* Ca3TeO4Br2 [Amm2]: DFT-HSE06 calculated band gap 4.69 eV
* C₁₇H₁₂N₂O [P1̄]: DFT-HSE06 calculated band gap 2.64 eV
* alpha-Cu₃(AsO₄)₂ [P2₁/c]: DFT-HSE06 calculated band gap 3.79 eV
* LiPa₂O₅ [C2/c]: DFT-HSE06 calculated band gap 0.34 eV
* Mg₃Au₂Ge [P4/mmm]: DFT-HSE06 calculated band gap 0.00 eV
* C16H13N3O4 [P-1]: DFT-HSE06 calculated band gap 2.61 eV
* CuGe₂Te₄ [P4̄2m]: r²SCAN+rVV10 calculated band gap 0.00 eV
* HoAlGe [Cmcm]: DFT-r2SCAN (remark: 4f levels left out) calculated band gap 0.00 eV
* La₃MgC [Pm3̄m]: DFT-r2SCAN calculated band gap 0.00 eV
* Na₂WS₄ [I4̄2m]: r²SCAN+rVV10 calculated band gap 1.49 eV
* ReO₂F₃ [P2₁/c]: DFT-HSE06 calculated band gap 5.29 eV
* C₁₃H₁₀BrClN₂PdS [P1̄]: DFT-HSE06 calculated band gap 2.31 eV
* NdYCrN₄ [P2₁/m]: DFT-r2SCAN (remark: 4f levels left out) calculated band gap 1.55 eV
* Ti₂Ni₉Pd [P4/mmm]: DFT-r2SCAN calculated band gap 0.00 eV
* RbKAgAs [P2₁/m]: DFT-HSE06 calculated band gap 1.82 eV
* Bi2(SO4)(TeO3)2 [C2/c]: DFT-HSE06 calculated band gap 4.94 eV
* Ba₇B₄S₁₃ [C2/c]: DFT-HSE06 calculated band gap 3.39 eV
* Ba₃Mg₂PuO₉ [P3̄m1]: DFT-HSE06 calculated band gap 0.00 eV
* AgScV₂O₇ [C2]: GW (G₀W₀@r²SCAN) calculated band gap 3.67 eV
* PtRh₂S₄ [Fd3̄m]: DFT-HSE06 calculated band gap 0.00 eV
* C₉H₁₂INO₃ [P2₁]: DFT-HSE06 calculated band gap 4.72 eV
* RbGa(HPO3)2 [P63mc]: DFT-HSE06 calculated band gap 6.49 eV
* Ag₅PS₄Br₂ [Amm2]: DFT-HSE06 calculated band gap 2.44 eV
* Al(TeO₃)F [P2₁/c]: GW (G₀W₀@r²SCAN) calculated band gap 6.52 eV
* LaInSn₂Br₈ [P2/m]: DFT-HSE06 calculated band gap 2.43 eV
* K₄Ag₃Cl₁₀ [I4/mmm]: r²SCAN+rVV10 calculated band gap 0.00 eV
* MnNiAs₆ [C2/m]: DFT-r2SCAN calculated band gap 0.00 eV
* Ba3CaTiWO9 [P63mc]: DFT-HSE06 calculated band gap 4.42 eV
* TiBrCl2 [Amm2]: DFT-HSE06 calculated band gap 2.46 eV
* Ba₃Ag₃Al₈ [Immm]: DFT-r2SCAN calculated band gap 0.00 eV
* LaBiO₂Te [I4mm]: DFT-r2SCAN calculated band gap 1.15 eV
* Mg₃NiIr₂In₃ [P6̄2m]: DFT-r2SCAN calculated band gap 0.00 eV